compound, space group, case, functional, remark, result
tetragonal Nb2W3, No. 139, -, optB88-vdW, -, density of states N(E) averaged over approximately EF ± 0.2 eV 0.536 states/eV per atom
MoP, P63/mmc, -1.5% uniaxial strain along [1-100], r²SCAN, -, E_strain 3.038 meV atom⁻¹; uniaxial normal stress (compression negative) -4.507 GPa
Y2Fe2O3S3, P-4m2, -, GGA-PBE, -, density of states N(E) averaged over approximately EF ± 0.2 eV 0.650 states/eV per atom; spin polarization near EF -60.79 %; maximum local spin moment 1.722 Bohr magnetons
HfNiPb, F-43m, -, WC, doubtful: the gap is so narrow that the bands may be inverted, direction-averaged hole mass mh (harmonic mean) 0.463 mₑ
cubic Si3Ge5, No. 215, "+1% biaxial strain in (001), no Poisson relaxation", vdW-DF-cx, doubtful: the gap is so narrow that the bands may be crossed or inverted, theoretical minimum direct energy gap 0.437 eV
Ba2TiSnO6, P4/mmm, -, r²SCAN, -, theoretical Eg 2.27 eV
trigonal In3As2Sb, No. 156, -, PET-OMat-S (machine-learned potential), -, atomic volume 31.9 Å³/atom
GdGaO3, R3c, -, MACE-MPA-0 (machine-learned potential), without LO-TO splitting, highest phonon wavenumber at q = 0 (without LO–TO splitting) 664 cm^-1
C14 Fe2W, -, shear strain of +3.6% between the [0001] and [1-100] directions, GGA-PBEsol, doubtful, average nearest-neighbor distance 2.408 angstrom; shortest W nearest-neighbour distance 2.657 angstrom; first-shell W bond distance (max.) 2.899 angstrom
rhombohedral Ti2NbTa2C5, No. 160, -, PET-OMat-S (machine-learned potential), -, atomic volume 10.9 Å³/atom
monoclinic Zr2CN, No. 12, -, GGA-PBE, -, atomic volume 12.6 Å³/atom
cubic zirconium monophosphide, -, -, r²SCAN, -, density of states N(E) averaged over approximately EF ± 0.2 eV 0.451 states/eV per atom; avg. Fermi velocity vF 8.156 10⁵ m/s
Bi2SSeTe, -, two-dimensional crystal, DFT-LDA, -, direction-averaged hole mass mh (harmonic mean) 0.580 mₑ
monoclinic sodium chromium oxide, No. 12, uniaxially strained by -1.5% along [001], r²SCAN, doubtful, electron effective mass 1.19 mₑ
orthorhombic barium lead oxide, -, starting from the Imma phase, GGA-PBEsol, -, relative energy vs. the Pm-3m polymorph -25.71 meV atom⁻¹
monoclinic HfTiSe4, No. 11, -, r²SCAN, -, mean first-shell distance at the Se site 2.684 angstrom